Calculated properties

When a gain peak (mostly the antisymmetric N-H stretch of NH2 bonded to Si) in the infrared difference spectrum (after less before, reacting groups only, field normal to the surface, 20 cm-1 line width) of the step NH3(g) → NH2* + H* (at the two atoms of one dimer (bare Si and bare Si)) on clean 2×1-reconstructed Si(001) surface (cell area 2.4 nm²) is calculated with r2SCAN+rVV10 (remark: the product may have lower forms), the harmonic vibrational frequency is 3615 cm-1.
We ran HSE06 at r2SCAN's lattice on B on Si's site next to C on O's site in alpha-quartz SiO2 (P3221) (charge 0, C1 symmetry, local vibrational mode: the highest of 3, mainly a stretch of O-B) (remark: its lab check passed, but had no case like this) and found that its harmonic frequency is 1403 cm-1.
We ran RPBE at r2SCAN's lattice on B on Si's site next to C on Si's site in β-Si3N4 (P63/m) (charge 0, C1 symmetry, local vibrational mode: the 2nd highest of 5) (remark: may lie within the host's longitudinal optical band) and found that its harmonic frequency is 1152 cm-1.
When the band of the O-H stretch of OH bonded to two Al (the lower in wavenumber of 2 such; one mode per cell) at the reacting site before the step O-H* + SiH3(NSi2H6) → O-SiH3* + disilazane on hydroxylated α-Al2O3(0001) (15.3 bridging OH/nm²) (cell area 1.4 nm²) is calculated with DFT (PBEsol) (remark: such values missed their lab check in r2SCAN+rVV10), the harmonic vibrational frequency is 3674 cm-1.
We ran HSE06 at r2SCAN's lattice on C_As in ZB gallium(III) arsenide (charge -1, Td symmetry, local vibrational mode: the only one, 3-fold degenerate) and found that its harmonic mode frequency ω (64-site supercell, Brillouin zone sampled at one point) is 574 cm-1.
We ran PBEsol at r2SCAN's lattice on the C_O–Ca_Hf pair in baddeleyite-type hafnia (charge -1, at a 3-fold site of O, C1 symmetry, local vibrational mode: the only one) (remark: its lab check passed, but had no case like this) and found that its harmonic frequency is 906 cm-1.
When H_i in zincblende indium(III) phosphide (charge +1, C3v symmetry, local vibrational mode: the 2nd highest of 4 found about its light atoms, a bend or wag of H across its bond to P, 2-fold degenerate) is calculated with RPBE at r2SCAN's lattice (remark: further local modes may be missing), the harmonic mode frequency ω (64-site supercell, Brillouin zone sampled at one point) is 425 cm-1.
We ran HSE06 at r2SCAN's lattice on the B_Si–F_i pair in 4H-silicon carbide (4H polytype, charge 0, Cs symmetry, local vibrational mode: the highest of 4) (remark: the structure may be metastable in r2SCAN; may lie within the host's longitudinal optical band) and found that its harmonic frequency is 981 cm-1.
When the Mg_Ga–H_i pair in beta-gallium(III) oxide (C2/m, monoclinic) (charge 0, at a 6-fold site of Ga, C1 symmetry, local vibrational mode: the highest of 2, mainly a stretch of O-H) is calculated with PBEsol at r2SCAN's lattice (remark: rough, as the stretch pulls hard on its neighbours), the harmonic frequency is 3053 cm-1.
We ran r2SCAN+rVV10 on the band of the rock of PH2 bonded to Ge (one mode per cell) at the reacting site after the step PH3(g) → PH2* + H* (at two bonded surface atoms (bare Ge and bare Ge)) on Ge(110) covered with hydrogen except at the reacting site (cell area 1.4 nm²) (remark: the product may have lower forms) and found that its harmonic vibrational frequency is 665 cm-1 and its harmonic frequency of the deuterated isotopologue (D replacing H) is 479 cm-1.